formula; space group; experimental value; theory; result
Mg4Ag2InGaS8; Amm2; -; PBEsol; "onset of strong absorption (10 per μm) 2.931 eV; reflectance at 589 nm 22.05 %; refractive index at 589 nm 2.759; extinction coefficient at 589 nm 0.166; refractive index at 193 nm 2.506; extinction coefficient at 193 nm 1.735"
Rb2Cs2Au8As3P; C222; -; PBEsol; "onset of strong absorption (10 per μm) 1.143 eV; reflectance at 589 nm 43.86 %; extinction coefficient at 589 nm 2.347; refractive index at 193 nm 1.488; extinction coefficient at 193 nm 1.182"
zinc-blende BP; F-43m; refractive index 3 (at 632.8 nm, 298 K, Brewster angle); QSGW; "onset of strong absorption (10 per μm) 4.223 eV; reflectance at 589 nm 24.86 %; refractive index at 589 nm 2.989; extinction coefficient at 589 nm 0.000; refractive index at 193 nm 5.258; extinction coefficient at 193 nm 1.650"
triclinic CaGe2O5; -; -; DSH; "onset of strong absorption (10 per μm) 7.008 eV; reflectance at 589 nm 8.187 %; refractive index at 589 nm 1.802; extinction coefficient at 589 nm 0.000; refractive index at 193 nm 2.093; extinction coefficient at 193 nm 0.028"
BiSb3O2S4; Cm; -; GW (G₀W₀@r2SCAN); "onset of strong absorption (10 per μm) 2.375 eV; reflectance at 589 nm 33.29 %; refractive index at 589 nm 3.711; extinction coefficient at 589 nm 0.240; refractive index at 193 nm 1.529; extinction coefficient at 193 nm 2.187"
tetragonal Cu2CdGeSe4; -; -; r2SCAN; "onset of strong absorption (10 per μm) 1.312 eV; reflectance at 589 nm 25.31 %; refractive index at 589 nm 2.689; extinction coefficient at 589 nm 0.890; refractive index at 193 nm 2.114; extinction coefficient at 193 nm 1.762"
InSb2O4Br; P4/mmm; -; rMS-RPBEl; "onset of strong absorption (10 per μm) 2.998 eV; reflectance at 589 nm 21.98 %; refractive index at 589 nm 2.763; extinction coefficient at 589 nm 0.080; refractive index at 193 nm 1.508; extinction coefficient at 193 nm 2.028"
strontium lead sulfide Sr2PbS3; C2/c; -; B3PW91; "onset of strong absorption (10 per μm) 3.828 eV; reflectance at 589 nm 18.76 %; refractive index at 589 nm 2.528; extinction coefficient at 589 nm 0.000; refractive index at 193 nm 1.732; extinction coefficient at 193 nm 1.711"